First-principles data

Si: silicon with 1 B added and 3 Si removed, in charge state −2, structure f5aa0b; r2SCAN; energy from the start 0.00 eV